Calculated properties

We ran r2SCAN meta-GGA on a Ga atom (with a share of the trapped electrons; neighbours O at 1.87, 1.88 and 1.98 Å; nearest metal Ga at 2.53 Å; 1.46 Å from the defect) at an O vacancy (charge 0; the missing O was bonded to 2 Ga and 1 Zn; nearest metals Ga at 1.4 Å, Ga at 1.5 Å, Zn at 2.8 Å, In at 2.9 Å and In at 3.4 Å) in am-InGaZnO<sub>4</sub> (remark: a learned potential made the glass; includes a lasting rearrangement of the glass) and found that its increase in s-electron count within the atomic sphere relative to the same atom without the defect is 0.07.